compound  case  method  remark  result
low-density amorphous structure of InGaZnO₄ at 4.75 grams per cubic centimetre  Zn atom (bonded to 4 O; 3.08 Å from the defect) at an O vacancy holding one H (charge -1; as H on metal; the missing O was bonded to 1 In, 1 Ga and 2 Zn; nearest metals Zn at 1.7 Å, Ga at 2.0 Å, Zn at 2.3 Å, In at 2.5 Å and Zn at 3.2 Å)  LAK on r²SCAN geometries  such values missed their lab check; a learned potential made the glass; it may ionize in a larger cell; metals trap two of the electrons, and in HSE06 such forms are almost never as stable as charge +1; the sign means little, as η is near 1  ⁶⁷Zn quadrupole coupling C_Q (eQV_zz/h) 24.7 MHz
amorphous In-Ga-Zn oxide (In:Ga:Zn = 1:1:4)  Zn atom (bonded to 4 O; 3.63 Å from the defect) at interstitial H (charge -1; as a hydroxyl; nearest metals Zn at 2.5 Å, Zn at 2.5 Å, Zn at 2.5 Å, Zn at 2.6 Å and Zn at 3.1 Å)  LAK on r²SCAN geometries  such values missed their lab check; a learned potential made the glass; metals trap two of the electrons, and in HSE06 such forms are almost never as stable as charge +1  ⁶⁷Zn quadrupole coupling C_Q (eQV_zz/h) -16.3 MHz
amorphous phase of In-Ga-Zn-O with 1:1:2 cation stoichiometry  Zn atom (bonded to 5 O; 3.68 Å from the defect) at interstitial H (charge -1; as H on metal; nearest metals Zn at 1.7 Å, Zn at 1.7 Å, Zn at 2.7 Å, In at 2.9 Å and Zn at 3.0 Å)  HSE06 on r²SCAN geometries  such values missed their lab check; a learned potential made the glass; usually not the lowest form at this charge  ⁶⁷Zn quadrupole coupling C_Q (eQV_zz/h) 24.2 MHz
amorphous In-Ga-Zn oxide (In:Ga:Zn = 1:3:2)  Zn atom (bonded to 4 O; 3.96 Å from the defect) at an O vacancy holding one H (charge +1; as H on metal; the missing O was bonded to 3 Ga and 1 Zn; nearest metals Ga at 1.8 Å, Ga at 2.2 Å, Ga at 2.3 Å, Zn at 2.3 Å and Ga at 2.9 Å)  DFT-r2SCAN  such values missed their lab check; a learned potential made the glass  ⁶⁷Zn quadrupole coupling C_Q (eQV_zz/h) 23.0 MHz; quadrupolar asymmetry 0.55
amorphous phase of In-Ga-Zn-O with 5:1:6 cation stoichiometry  Zn atom (bonded to 4 O at 1.89 to 1.99 Å) (the higher in coupling of 2 such), defect-free, quenched sample 3  LAK on r²SCAN geometries  such values missed their lab check; a learned potential made the glass  ⁶⁷Zn quadrupole coupling C_Q (eQV_zz/h) 23.8 MHz
amorphous phase of In-Ga-Zn-O with 1:3:6 cation stoichiometry  Zn atom (bonded to 5 O; 3.86 Å from the defect) at an O vacancy (charge +2; the missing O was bonded to 4 Zn; nearest metals Zn at 2.2 Å, Zn at 2.3 Å, Zn at 2.5 Å, Zn at 2.6 Å and Zn at 2.7 Å)  LAK on r²SCAN geometries  such values missed their lab check; a learned potential made the glass  ⁶⁷Zn quadrupole coupling C_Q (eQV_zz/h) -20.7 MHz
amorphous phase of In-Ga-Zn-O with 2:1:1 cation stoichiometry  Zn atom (bonded to 4 O at 1.87 to 2.12 Å), defect-free, quenched sample 7  r²SCAN with semicore states  such values missed their lab check; a learned potential made the glass  ⁶⁷Zn quadrupole coupling C_Q (eQV_zz/h) -33.3 MHz
amorphous phase of In-Ga-Zn-O with 3:1:2 cation stoichiometry  Zn atom (bonded to 4 O; 3.30 Å from the defect) at an O vacancy holding two H (charge 0; as two H on metals; the missing O was bonded to 2 In and 1 Ga; nearest metals Ga at 1.8 Å, In at 2.1 Å, In at 2.4 Å, Ga at 3.4 Å and Zn at 3.5 Å)  LAK on r²SCAN geometries  such values missed their lab check; a learned potential made the glass  ⁶⁷Zn quadrupole coupling C_Q (eQV_zz/h) 13.2 MHz